First-principles data

Q: What does HSE06 (relaxed in HSE06) give for N on O's site in amorphous InGaZnO4 (at an O site originally bonded to Ga at 1.85 Å, Ga at 1.86 Å, Zn at 2.11 Å) (remark: a learned potential made the glass; not checked against measurements, and a related check on crystals missed; one site in one model; includes a lasting rearrangement of the glass)?
A: The defect correlation energy U_eff is -0.23 eV.

Task: estimate the TASK result for an O vacancy near the interface of amorphous Al2O3 on amorphous SiO2 (4.4 Å into the amorphous Al2O3 from interface 1, at a site bonded to 3 Al) (remark: one site in one model; includes a wider rearrangement of the stack; not converged with the cell's size; a lower structure may be missing; the same calculation in HSE06 missed its lab check).
Answer: effective correlation energy U_eff at charge state +1 -0.55 eV

Task: estimate the TASK result for a vacant O site near the interface of SiO2 on both polar faces of GaN (4.1 Å into the amorphous SiO2 from interface 2, the N face, (000-1), of GaN against SiO2, at a site bonded to 2 Si) (remark: one site in one model; the same calculation in HSE06 missed its lab check).
Answer: effective correlation energy U_eff at charge state +1 -0.46 eV

Q: What does r2SCAN give for oxygen interstitial (O_i) in amorphous In-Ga oxide with In:Ga = 1:5 (at a site where it rests at charge 0 as a peroxide ion, with O bonded to Ga at 1.96 Å, Ga at 1.98 Å, and O bonded to In at 2.06 Å, In at 2.26 Å) (remark: a learned potential made the glass; not checked against measurements, and a related check on crystals missed; a single hole may be bound too weakly; one site in one model)?
A: The defect correlation energy U_eff is -0.37 eV.

Q: What does HSE06 give for interstitial O2 in a-InGaZnO with In:Ga:Zn = 1:2:1 (at a site beside a void where it rests at charge 0 as a triplet O2 molecule, with O bonded to no metal, and O bonded to no metal) (remark: a learned potential made the glass; not checked against measurements, and a related check on crystals missed; one site in one model)?
A: The defect correlation energy U_eff is 0.48 eV.

Q: What does HSE06 (relaxed in HSE06) give for O-site N in amorphous In-Ga mixed oxide ([In]:[Ga] = 2:1) (at an O site originally bonded to Ga at 1.87 Å, Ga at 1.92 Å, In at 2.24 Å) (remark: a learned potential made the glass; not checked against measurements, and a related check on crystals missed; one site in one model; may include the glass's own relaxation)?
A: The defect correlation energy U_eff is -1.23 eV.

Q: What does r2SCAN give for an O vacancy near the interface of SiO2 on Si(001) under 1.5% biaxial tension (2.7 Å into the amorphous SiO2 from interface 1, at a site bonded to 2 Si) (remark: one site in one model; not converged with the cell's size; the same calculation in HSE06 missed its lab check)?
A: The effective correlation energy U_eff at charge state +1 is -2.13 eV.

Q: What does HSE06 give for interstitial O in amorphous In-Ga-Zn oxide (In:Ga:Zn = 2:1:2) (at a site where it rests at charge 0 as a peroxide ion, with O bonded to Ga at 1.93 Å, In at 2.32 Å, In at 2.50 Å, and O bonded to Ga at 1.99 Å, Zn at 2.05 Å) (remark: a learned potential made the glass; not checked against measurements, and a related check on crystals missed; a single hole may be bound too weakly; one site in one model; includes a lasting rearrangement of the glass)?
A: The defect correlation energy U_eff is -0.84 eV.

Task: estimate the DD-PBE0 result for O-site N in amorphous In-Ga mixed oxide ([In]:[Ga] = 3:1) (at an O site originally bonded to In at 2.06 Å, In at 2.07 Å, In at 2.10 Å) (remark: a learned potential made the glass; not checked against measurements, and a related check on crystals missed; a single hole may be bound too weakly; one site in one model).
Answer: defect correlation energy U_eff 0.71 eV

Task: estimate the HSE06 (relaxed in HSE06) result for O-site N in amorphous Ga-Zn mixed oxide ([Ga]:[Zn] = 2:1) (at an O site originally bonded to Ga at 1.89 Å, Ga at 1.93 Å, Ga at 1.96 Å) (remark: a learned potential made the glass; not checked against measurements, and a related check on crystals missed; one site in one model; includes a lasting rearrangement of the glass).
Answer: defect correlation energy U_eff -0.45 eV

Q: What does r2SCAN give for a near-interface Ge dangling bond with three Ge–Si back bonds in the SiO2/unstrained Si0.75Ge0.25(001) system (0.6 Å into the Si0.75Ge0.25 from interface 2) (remark: one site in one model; the same calculation in HSE06 failed its lab check on Si and SiC)?
A: The effective correlation energy U_eff at charge state 0 is 0.89 eV.

Task: estimate the r²SCAN+rVV10 result for an O vacancy near the interface of a-HfO2 on ML WSe2 (1.5 Å into the amorphous HfO2 from interface 2, at a site bonded to 3 Hf) (remark: one site in one model; a nearby site is lower; a lower state of another sort isn't counted; a lower structure may be missing; the same calculation in HSE06 missed its lab check).
Answer: effective correlation energy U_eff at charge state +1 0.15 eV

Task: estimate the r2SCAN result for a self-trapped-hole peroxide center with net charge +2 in amorphous Ga-Zn mixed oxide ([Ga]:[Zn] = 5:1) (on atoms within a few Å of an O site at the top of the valence band, originally bonded to Ga at 1.75 Å, Ga at 1.79 Å) (remark: a learned potential made the glass; not checked against measurements, and a related check on crystals missed; a single hole may be bound too weakly; one site in one model; the holes would rather be in the valence band).
Answer: defect correlation energy U_eff -0.04 eV

Task: estimate the HISS result for interstitial O2 in a-InGaZnO with In:Ga:Zn = 3:1:1 (at a site beside a void where it rests at charge 0 as a triplet O2 molecule, with O bonded to no metal, and O bonded to no metal) (remark: a learned potential made the glass; not checked against measurements, and a related check on crystals missed; one site in one model).
Answer: defect correlation energy U_eff 0.63 eV

Task: estimate the TASK result for interstitial hydrogen near the interfaces of SiO2 on the polar basal faces of 4H-SiC (2.0 Å into the amorphous SiO2 from interface 2, the C face, (000-1), of 4H-SiC against SiO2, bonded to 1 O at charge +1, bonded to 1 C at charge -1) (remark: one site in one model; the H stays a proton, with its electrons on the stack's own atoms; its depth differs with its charge; the same calculation in HSE06 missed its lab check).
Answer: effective correlation energy U_eff at charge state 0 0.21 eV

Task: estimate the HSE06 (relaxed in HSE06) result for O-site N in amorphous In-Zn mixed oxide ([In]:[Zn] = 1:5) (at an O site originally bonded to Zn at 1.94 Å, Zn at 1.96 Å, Zn at 1.96 Å, Zn at 2.03 Å) (remark: a learned potential made the glass; not checked against measurements, and a related check on crystals missed; one site in one model).
Answer: defect correlation energy U_eff -0.04 eV